Computed values

Task: estimate the LAK + Boltzmann transport with a constant mean free path result for BaAuSn3 [I4mm, #107] (structure optimized with r2SCAN) (remark: the same calculation in r2SCAN missed its lab check; so anisotropic that a polycrystal's value can lie far from the mean).
Answer: apparent carrier density from the size of the mean Hall coefficient at 295 K 0.493 ×10²² cm⁻³ and Hall mobility at 295 K per nm of mean free path 4.85 cm²/(V s)

Task: estimate the PBEsol + Boltzmann transport with a constant mean free path result for SrIn3 [P63/mmc, #194] (structure optimized with r2SCAN) (remark: the same calculation in r2SCAN missed its lab check).
Answer: apparent carrier density from the size of the mean Hall coefficient at 295 K 1.74 ×10²² cm⁻³ and Hall mobility at 295 K per nm of mean free path 2.60 cm²/(V s)

Q: What does HSE06 + Boltzmann transport with a constant mean free path give for C14 HfAl2 (structure optimized with r2SCAN) (remark: the same calculation in r2SCAN missed its lab check)?
A: The apparent carrier density from the size of the mean Hall coefficient at 295 K is 0.562 ×10²² cm⁻³ and the Hall mobility at 295 K per nm of mean free path is 2.73 cm²/(V s).

Task: estimate the HSE06 + Boltzmann transport with a constant mean free path result for orthorhombic ruthenium diboride (structure optimized with r2SCAN, axes chosen so that b > c > a) (remark: the same calculation in r2SCAN missed its lab check).
Answer: apparent carrier density from the size of the mean Hall coefficient at 295 K 4.05 ×10²² cm⁻³ and Hall mobility at 295 K per nm of mean free path 0.677 cm²/(V s)

Task: estimate the r²SCAN + Boltzmann transport with a constant mean free path result for Sc3Ni4Si4 [Immm, #71] (r2SCAN-optimized geometry with lattice parameters a < b < c) (remark: this method missed its lab check; the bands' parts of the mean Hall coefficient nearly cancel, so unequal scattering could change even its sign).
Answer: apparent carrier density from the size of the mean Hall coefficient at 295 K 2.49 ×10²² cm⁻³ and Hall mobility at 295 K per nm of mean free path 1.15 cm²/(V s)

Q: What does LAK + Boltzmann transport with a constant mean free path give for NaAg2 [Fd-3m, #227] (structure optimized with r2SCAN) (remark: the same calculation in r2SCAN missed its lab check)?
A: The apparent carrier density from the size of the mean Hall coefficient at 295 K is 3.75 ×10²² cm⁻³ and the Hall mobility at 295 K per nm of mean free path is 1.25 cm²/(V s).

Task: estimate the LAK + Boltzmann transport with a constant mean free path result for filled skutterudite LaRu4P12 (structure optimized with r2SCAN) (remark: the same calculation in r2SCAN missed its lab check).
Answer: apparent carrier density from the size of the mean Hall coefficient at 295 K 42.8 ×10²² cm⁻³ and Hall mobility at 295 K per nm of mean free path 0.0278 cm²/(V s)

Q: What does PBEsol + Boltzmann transport with a constant mean free path give for PtBi2 [P31m] (r2SCAN structure) (remark: the same calculation in r2SCAN missed its lab check; without dispersion, so weakly bound layers or chains may lie too far apart)?
A: The apparent carrier density from the size of the mean Hall coefficient at 295 K is 0.856 ×10²² cm⁻³ and the Hall mobility at 295 K per nm of mean free path is 2.47 cm²/(V s).

Q: What does HSE06 + Boltzmann transport with a constant mean free path give for Ir2Al9 [P21/c] (r2SCAN structure, axes a < b < c) (remark: the same calculation in r2SCAN missed its lab check)?
A: The apparent carrier density from the size of the mean Hall coefficient at 295 K is 2.03 ×10²² cm⁻³ and the Hall mobility at 295 K per nm of mean free path is 0.987 cm²/(V s).

Task: estimate the r²SCAN + Boltzmann transport with a constant mean free path result for ZrAl3-type Pd3Tl [I4/mmm, #139] (structure optimized with r2SCAN) (remark: this method missed its lab check).
Answer: apparent carrier density from the size of the mean Hall coefficient at 295 K 0.437 ×10²² cm⁻³ and Hall mobility at 295 K per nm of mean free path 3.64 cm²/(V s)

Task: estimate the LAK + Boltzmann transport with a constant mean free path result for ZrPtAl [P-62c, #190] (structure optimized with r2SCAN) (remark: the same calculation in r2SCAN missed its lab check; so anisotropic that a polycrystal's value can lie far from the mean).
Answer: apparent carrier density from the size of the mean Hall coefficient at 295 K 0.748 ×10²² cm⁻³ and Hall mobility at 295 K per nm of mean free path 3.42 cm²/(V s)

Task: estimate the HSE06 + Boltzmann transport with a constant mean free path result for Y5Ru2 [C2/c, #15] (r²SCAN geometry, b < c < a setting) (remark: the same calculation in r2SCAN missed its lab check).
Answer: apparent carrier density from the size of the mean Hall coefficient at 295 K 0.828 ×10²² cm⁻³ and Hall mobility at 295 K per nm of mean free path 2.24 cm²/(V s)